First-principles data

| formula | symmetry | method | onset of direct absorption at 1 per μm [eV] | theoretical onset above band gap [eV] | onset of direct absorption at 10 per μm [eV] | direct absorption at 589 nm [per μm] | efficiency of an ideal solar cell 0.5 μm thick by direct absorption [%] |
|---|---|---|---|---|---|---|---|
| trigonal Fr3KTe2O8 | P-3m1 | r2SCAN shifted to the HSE06 gap | 5.10 | 0.42 | 5.46 | 0.00 | 0.0 |
| rhombohedral BiFeSc2O6 | R3 | r2SCAN+U shifted to the HSE06 gap | 3.01 | 0.05 | 3.16 | 0.00 | 4.5 |
| monoclinic Tl3NpF7 | Cm | r2SCAN shifted to the HSE06 gap | 4.09 | 0.01 | 6.70 | 0.00 | 0.0 |
| monoclinic CuMgF5 | P21/c | r2SCAN shifted to the HSE06 gap | 3.72 | 0.00 | 3.99 | 0.00 | 0.5 |
| monoclinic TlIn2NpCl6 | C2/m | r2SCAN+rVV10 shifted to the HSE06 gap | 3.19 | 0.31 | 5.06 | 0.00 | 2.8 |
| trigonal Cs3Bi(PO4)2 | P-3m1 | r2SCAN shifted to the HSE06 gap + SOC | 4.57 | 0.26 | 5.00 | 0.00 | 0.0 |
| trigonal LiBaIrF6 | P312 | r2SCAN shifted to the HSE06 gap + SOC | 5.17 | 0.83 | 8.84 | 0.00 | 0.0 |
| monoclinic NpGe2F8 | C2/m | r2SCAN+rVV10 shifted to the HSE06 gap | 3.46 | 0.47 | 4.96 | 0.00 | 1.7 |